Simulation summary

Q: What does ωB97M-V//ωB97X-D3(BJ) give for the gas-phase dissociative electron attachment e⁻ + P(CF3)3 → P(CF3)2⁻ + CF3 (remark: not checked against measurements)?
A: The 0 K thermochemical limit for the reaction is 0.21 eV.

Q: What does transition-state theory on HSE06-D3(BJ)//r2SCAN+rVV10 give for the reaction O-H* + RuCpEt(CO)2 → O-Ru(C5H5)(CO)2* + C2H6 (RuCpEt(CO)2 = dicarbonyl(cyclopentadienyl)(ethyl)ruthenium) on a-Al2O3 with an OH site density of 7.2 sites/nm² (1.11 nm² slab cell, gas phase at 10 Pa) (remark: r2SCAN+rVV10 missed its lab check on sticking probabilities; includes a surface proton's move; one patch of a glass that a learned potential made; the saddle may be that of another motion; the slab has a lower form; with estimated vibrations)?
A: The common logarithm of the forward reaction rate coefficient (per second, from the adsorbed state) at 250 °C is -4.1.

Q: What does LC-ωPBE-D3(BJ)/SMD//B3LYP-D4 with no outer waters and a literature proton hydration energy give for the aqueous equilibrium [Ge(C6H4O2)(OH)2(H2O)] ⇌ [Ge(C6H4O2)(OH)3]⁻ + H⁺ (ligand, in any protonation state: catecholate) (remark: the same calculation in ωB97M-V/SMD missed its lab check; the method's mean absolute error on like measurements is 4.1 log units)?
A: The pKa value at 25 °C is 2.3.

Q: What does transition-state theory on r2SCAN+rVV10 give for tetrakis(dimethylamido)hafnium adsorbed on a full inhibitor layer of aniline (bound by aniline → C6H6N* + ½ H2; 4.5 per nm²), less one molecule per cell, on TiN(100) (clean surface) (1.78 nm² slab cell, gas phase at 10 Pa) (remark: not checked against measurements; with estimated vibrations)?
A: The log₁₀ of the equilibrium fractional surface coverage of the undissociated molecule at 250 °C, reactions excluded is -9.3.

Task: estimate the LC-ωPBE-D3(BJ)/SMD//B3LYP-D4 with no outer waters result for the displacement of 2 H2O from [Ru(H2O)6]²⁺(aq) by C2H4NO2⁻(aq) to form [Ru(C2H4NO2)(H2O)4]⁺(aq) (ligand, in any protonation state: glycinate) (remark: the same calculation in ωB97M-V/SMD missed its lab check; the method's mean absolute error on like measurements is 8.8 log units).
Answer: binding constant expressed as log10 K at 25 °C 20.3

Q: What does PBEsol give for In-doped wurtzite AlN with In on 25% of cation sites (zero external stress, random alloy modelled by one Al36In12N48 SQS)?
A: The open-circuit LA velocity along c, vL^D is 8.73 km s⁻¹.

Task: estimate the HSE06 on r2SCAN+rVV10 geometries result for (Mg, Hf) co-doped layered hexagonal GaN with 25% Mg and 25% Hf on the cation sites, layers held flat (zero external stress, random alloy modelled by one Ga24Mg12Hf12N48 SQS) (remark: this method missed its lab check).
Answer: theoretical E_gap (counting any defect levels) 2.61 eV

Task: estimate the RPBE//r2SCAN+rVV10 result for the reaction Hf* + 4 F* + 3 NH3(g) → Hf vacancy + HfF(NH2)3(g) + 3 HF(g) at a top Hf atom (originally bonded to already come out onto the surface, 6.3 Å from its site, and has 6 F) on fluorinated m-HfO2(-111) with 18.3 F/nm² (after surface restructuring, in a cell of 1.31 nm²) (remark: r2SCAN+rVV10 missed its lab check on which materials etch; the surface has many rebuilt forms, and lower ones may exist; the surface is metastable, as it has a lower form).
Answer: ΔE_rxn per atom removed (overall reaction) 4.71 eV

Task: estimate the PBEsol result for La-doped wurtzite AlN with La on 16.7% of cation sites ((0001) thin film under 0% biaxial strain, one quasirandom Al40La8N48 supercell, monodomain state) (remark: not checked against measurements).
Answer: piezoelectric coefficient e33 1.32 C/m2, piezoelectric coefficient e31 -0.64 C/m2, piezoelectric coefficient e15 -0.59 C/m2 and e31,f -1.12 C/m2

Q: What does PBEsol on HSE06 geometries give for a N interstitial defect neighboring a C interstitial defect in Si-I (charge 0, spin 1/2, about Cs symmetry, nucleus: Si with 4 Si at 2.32 to 2.36 Å, 3.36 Å from the atom with the most spin, mean of 2 alike)?
A: The N↑ − N↓ in the atom's Voronoi cell is 0.032 electrons.

Q: What does ωB97X-D3(BJ) give for an intermediate in the gas-phase ligand metathesis ZrF4 + Al(CH3)3 → Zr(CH3)F3 + Al(CH3)2F (spin multiplicity 1, containing both the breaking and the forming bonds)?
A: The interatomic distance R(Zr-F) for the bond cleaved during the reaction is 2.18 Å, the Mayer bond order of the Zr–F bond broken in the reaction is 0.34, the interatomic distance R(Al-C) for the bond cleaved during the reaction is 2.03 Å, the Mayer bond order of the Al–C bond broken in the reaction is 0.80, the zirconium–carbon distance for the bond that the reaction forms is 2.61 Å and the Zr-C Mayer bond order (bond formed by the reaction) is 0.34.

Q: What does RPBE ΔSCF on r2SCAN+rVV10 geometries give for a Ti atom (bonded to 4 O, and to Ni of the surface) of intact adsorbed Ti(OMe)4 on pristine NiAl (110) facet (coverage = 1.08/nm2) (remark: not checked against measurements; less sure for a transition metal in a compound)?
A: The core-level Ti 2p3/2 binding-energy shift (relative to Ti bonded to 4 O in gaseous Ti(OMe)4, after adding the adsorbate-free surface's work function) is -2.32 eV.

Q: What does r2SCAN+rVV10 on rev-vdW-DF2 geometries give for an ordered monolayer of the alkyne C20H38 (R-C≡CH → RCC* + ½ H2, R = octadecyl) on bare Cu(100) (4.51 molecules per nm², 2 per cell) (remark: this kind of calculation missed its lab check; such changes were mostly too negative)?
A: The WF shift vs. uncoated substrate is -1.80 eV.

Task: estimate the ωB97M-V/SMD//B3LYP-D4 result for the third transition state in the aqueous oxidation of the Ge-Sn bond of GeF3-SnH3 (a cluster model of GeSn) by H2O2 (3 further explicit waters, etchant at 1 mol/L, multistep oxidation; at this point: Sn-O forms, Ge-Sn breaks and Ge-O breaks).
Answer: Wiberg bond index of the Ge–Sn bond to the leaving group 0.46, q_IAO(central Ge) 1.16 e and IAO charge q(Sn) of the leaving atom 0.93 e

Task: estimate the PBEsol on HSE06 geometries result for interstitial O neighboring Ge replacing Si in alpha-quartz SiO2 (charge +2, spin 1, about C1 symmetry, nucleus: Si with 4 O at 1.55 to 1.93 Å, 2.77 Å from the atom with the most spin) (remark: the isotropic part lacks core polarization).
Answer: isotropic part of the ²⁹Si hyperfine tensor -12.1 MHz and anisotropic ²⁹Si hyperfine constant b (A∥ = a + 2b) -2.63 MHz

Task: estimate the LAK on r2SCAN geometries result for a Ga atom (neighbours O at 1.82, 1.87, 1.89 and 1.89 Å; nearest metal Zn at 2.79 Å; 3.69 Å from the defect) at interstitial H (charge 0; as H on metal; nearest metals Zn at 1.6 Å, Ga at 2.6 Å, Zn at 3.2 Å, Ga at 3.4 Å and In at 3.4 Å) in amorphous In-Ga-Zn oxide (In:Ga:Zn = 1:2:1) (remark: a learned potential made the glass; the structure isn't a minimum in HSE06; the isotropic part lacks core polarization; this form is never the stable one in HSE06).
Answer: ⁶⁹Ga Fermi-contact hyperfine constant -50.5 MHz, ⁶⁹Ga hyperfine tensor principal component with the smallest absolute value -47.8 MHz, ⁶⁹Ga hyperfine principal value (intermediate in magnitude) -51.0 MHz and ⁶⁹Ga HFC tensor principal value of greatest magnitude -52.5 MHz

Task: estimate the r2SCAN + Boltzmann transport result for YNi4Si (Cmmm) (with the a axis shorter than b) (remark: this method missed its lab check).
Answer: ρph along the a axis at 295 K 19.1 μΩ·cm, phonon-limited electrical resistivity along b at 295 K 11.8 μΩ·cm, phonon-limited electrical resistivity along c at 295 K 14.9 μΩ·cm and average electrical resistivity over crystal directions at 295 K, phonon scattering only 14.7 μΩ·cm

Q: What does scalar-relativistic r2SCAN give for a two-atom system of uncharged He and W in free space (lowest of the calculated electronic states)?
A: The energy of the highest occupied orbital at an internuclear distance of 0.35 Å is -5.25 eV, the energy of the highest occupied orbital at an internuclear distance of 0.4 Å is -5.26 eV, the energy of the highest occupied orbital at an internuclear distance of 0.45 Å is -5.28 eV, the energy of the highest occupied orbital at an internuclear distance of 0.5 Å is -5.28 eV, the energy of the highest occupied orbital at an internuclear distance of 0.6 Å is -5.28 eV and the energy of the highest occupied orbital at an internuclear distance of 0.7 Å is -5.07 eV.

Task: estimate the r2SCAN+rVV10//rev-vdW-DF2 result for the conversion of Al(N(CH3)2)Cl2(ad) to Al(N(CH3)2)Cl(ad) + Cl(ad) on the mixed Al/Sc termination of Al3Sc(111) (remark: the same calculation in rev-vdW-DF2 missed its lab check).
Answer: Ea from the adsorbed reactant 0.37 eV and TS energy vs. gas-phase reactant -1.76 eV

Q: What does r2SCAN+rVV10 give for the reaction Si-H + H2O → Si-OH + H2 of one molecule with one Si-H bond in silicon-rich hydrogenated amorphous silicon nitride (SiN:H) with 13% H (modelled as Si52N56H16) (at one 1.48 Å bond picked as typical, with the attacked Si bonded to 1 H and 3 N, and the leaving H to 1 Si, in the product) (remark: the glass is a bond-switching model)?
A: The QTAIM charge of the attacked Si center is 3.15 e and the partial charge (Bader) on the molecule's O is -1.46 e.

Task: estimate the optB88-vdW//rev-vdW-DF2 result for the surface reaction Si2H6(ads) → SiH3SiH2(ads) + H(ads) on C49-TiSi2(021) with Si termination (lattice parameters a < c < b) (remark: the same calculation in rev-vdW-DF2 missed its lab check).
Answer: Ea from the adsorbed reactant 0.14 eV and TS energy vs. gas-phase reactant -0.25 eV

Q: What does rev-vdW-DF2 give for loss of one Cl atom from adsorbed SiH2Cl to the surface, forming SiH2* and Cl*, on Si-terminated NbSi2(10-12) (remark: this method missed its lab check)?
A: The Ea from the adsorbed reactant is 0.19 eV.

Q: What does HSE06 ΔSCF on r2SCAN+rVV10 geometries give for an F atom (bonded to Al of the surface) of reacted CF2 (split into CF (on Al and N) and F (on Al)) on pristine AlN (10-10) facet (coverage = 1.08/nm2) (remark: not checked against measurements; other products may be lower)?
A: The F 1s binding energy shift relative to F bonded to C in gas-phase CF2 is -6.46 eV.

Q: What does r2SCAN give for Sc4Ru7Ge6 (Im-3m) (r2SCAN lattice parameters and atomic positions)?
A: The ballistic conductance per unit area across the (001) plane is 0.304 ×10¹⁵ S/m², the ballistic conductance per unit area across the (110) plane is 0.308 ×10¹⁵ S/m² and the ballistic conductance per unit area across the (111) plane is 0.310 ×10¹⁵ S/m².